r²SCAN run on Pt3CrO8 in P63mc finished: Pt 5d orbital occupancy per atom = 7.6, centroid of the occupied Pt 5d PDOS (EF = 0) = -4.28 eV, Cr 3d orbital occupancy per atom = 4.0, centroid of the occupied Cr 3d PDOS (EF = 0) = -2.88 eV, O 2p orbital occupancy per atom = 4.8, centroid of the occupied O 2p PDOS (EF = 0) = -4.41 eV
r²SCAN run on Li2SrNpF8 in #5 finished: net magnetic moment μ = 0.25 μB/atom
r²SCAN+rVV10 run on C11H11F2NO3 in #4 finished: ΔE_hull = 227 meV atom⁻¹, cohesive energy = 4.94 eV atom⁻¹, density = 1.55 g/cm^3
r²SCAN run on ordered AgGa0.5Al0.5 in #25 finished: electric field gradient Vzz at Ga = -3.25 ×10²¹ V/m², η of the EFG at Ga = 0.24, Ga quadrupolar coupling constant CQ (absolute value) = 13.4 MHz, highest-frequency Ga NQR line = 6.79 MHz, electric field gradient Vzz at Al = -1.46 ×10²¹ V/m², η of the EFG at Al = 0.87
r²SCAN+rVV10 run on (XeF2)(IF5) in #87 finished: atomic volume = 16.5 Å3/atom
r²SCAN run on CsTlZrF6 in P312 finished: dNN(Zr–F) = 2.02 Å, dNN(Tl–F) = 2.76 Å, dNN(Cs–F) = 3.04 Å
r²SCAN run on SrRhIrGe2 in #119 finished: E_form = -0.79 eV atom⁻¹
r²SCAN run on Y6Si2SeS3 in #12 finished: elastic shear modulus = 54.3 GPa, Young's modulus = 133 GPa, negative ratio of transverse to axial strain = 0.23, density = 4.58 g/cm^3, modulus of hydrostatic compression = 81.1 GPa, universal anisotropy index A^U = 0.56
r²SCAN run on Mg2Rh3Sb2 in R3m finished: Rh 4d orbital occupancy per atom = 8.7, centroid of the occupied Rh 4d PDOS (EF = 0) = -2.82 eV, Sb 5s orbital occupancy per atom = 1.6, centroid of the occupied Sb 5s PDOS (EF = 0) = -10.65 eV, Sb 5p orbital occupancy per atom = 3.7, centroid of the occupied Sb 5p PDOS (EF = 0) = -4.41 eV
r²SCAN+rVV10 run on Sr2MgTe3 in Pnma finished: computed band gap = 2.08 eV
r²SCAN run on Y5Ga2Sn2 in Cmce finished: electric field gradient Vzz at Ga = 4.57 ×10²¹ V/m², η of the EFG at Ga = 0.27, Ga quadrupolar coupling constant CQ (absolute value) = 18.9 MHz, highest-frequency Ga NQR line = 9.56 MHz, electric field gradient Vzz at Sn = 13.5 ×10²¹ V/m², η of the EFG at Sn = 0.09
r²SCAN+U run on MnNpBr5 in #15 finished: atomic volume = 38.8 Å3/atom